Simulation summary

Ge3N4 in P31c, C substituting for N (site 1 of 4), 1 in 16 / GGA-PBEsol / total spin magnetic moment of the cell 1 μB / largest atomic spin magnetic moment 0.426 μB
Li4Mg2SiSn in Cmm2, #35, neutral V_Li (site 1 of 5), supercell of 32 atoms / LAK (remark: doubtful) / total spin magnetic moment of the cell 0.197 μB / largest atomic spin magnetic moment 0.021 μB